{"formula": "PdSnSe4", "sg": "C2/m", "case": "atomically thin sheet, 1-layer", "xc": "DFT (LDA)", "electron affinity (EA) [eV]": 5.32}
{"formula": "Zn2Cr3GaSe8", "sg": "R-3m", "case": "neutral Ga on the Cr site (GaCr), pure-element reservoirs, 28-atom supercell", "xc": "DFT-HSE06", "remark": "not the ground state; doubtful: it includes the strain energy of another functional's geometry", "formation energy [eV]": 0.97}
{"formula": "Mg3Pb4S3Se4", "sg": "Cm", "case": "Cl incorporated on the Se sublattice (ClSe) (site 4 of 4), sublattice concentration 1/12", "xc": "DFT-r2SCAN", "substitution energy E_sub [eV]": -0.33}
{"formula": "NaMg2AlS4", "sg": "I-42m", "xc": "DFT-HSE06", "calculated largest eigenvalue gap in the neighborhood of the Fermi level [eV]": 4.493, "calculated ε(lowest unoccupied) − ε(highest occupied) [eV]": 4.493}
{"formula": "Ag2ClBr", "sg": "Fmm2", "xc": "LAK", "calculated lowest direct bandgap [eV]": 1.792}
{"formula": "InGa2Al5N8", "sg": "C222", "xc": "MS2", "calculated largest eigenvalue gap in the neighborhood of the Fermi level [eV]": 2.661, "calculated ε(lowest unoccupied) − ε(highest occupied) [eV]": 2.661}
{"formula": "ZrTiO4", "sg": "I41md", "case": "(110) slab, 7.1 Å thick film", "xc": "r²SCAN+rVV10", "electron affinity (EA) [eV]": 4.74}
{"formula": "ZrTiFe4Zn40", "sg": "F-43m", "xc": "SCAN", "remark": "doubtful: it includes the strain energy of another functional's geometry", "enthalpy of mixing ΔH_mix from the Fd-3m end members ZrFe2Zn20 and TiFe2Zn20 [meV per atom]": -0.009}
{"formula": "Hf4GaAsN2", "sg": "P-6m2", "case": "neutral Ga-on-Hf antisite (site 1 of 2), 32-atom cell, from the pure elements", "xc": "MS-PBEl", "remark": "doubtful: it includes the strain energy of another functional's geometry", "formation energy [eV]": 4.03}
{"formula": "Ta2Mo3", "sg": "P4/mmm", "xc": "r²SCAN+SOC", "near-Fermi-level density of states (DOS, window half-width ≈ 0.2 eV) [states/eV per atom]": 0.532}
{"formula": "Ta5VCrGa", "sg": "Pmm2", "xc": "DFT-r2SCAN", "remark": "doubtful", "bulk modulus [GPa]": 179}
{"formula": "Sr2NiGe2", "sg": "C2/m", "xc": "r²SCAN+SOC", "calculated Eg [eV]": 0.00}
{"formula": "Co4PdSe8", "sg": "I-4m2", "case": "Fe incorporated on the Co sublattice (FeCo), sublattice concentration 1/8", "xc": "r²SCAN+rVV10", "near-Fermi-level density of states (DOS, window half-width ≈ 0.4 eV) [states/eV per atom]": 0.509, "degree of spin polarisation around EF [%]": -0.29, "net μ_spin per cell [Bohr magnetons]": 2.086, "maximum local spin moment [Bohr magnetons]": 2.665}
{"formula": "YPd3Al2", "sg": "P63/mmc", "case": "neutral vacant Pd site (VPd) (4-fold site), 36-atom simulation cell", "xc": "DFT-PBEsol", "near-Fermi-level density of states (DOS, window half-width ≈ 0.4 eV) [states/eV per atom]": 0.468}
{"formula": "Hf5Se4", "sg": "I4/m", "case": "(110) slab, 21.9 Å thick film", "xc": "DFT-PBEsol", "surface energy [J m-2]": 0.71}
{"formula": "Ga3BiSb2Se6Te3", "sg": "P31m", "xc": "r²SCAN-L", "remark": "doubtful: it includes the strain energy of another functional's geometry", "enthalpy of mixing ΔH_mix from the P3m1 end members GaSbSe2Te and GaBiSe2Te [meV per atom]": -0.578}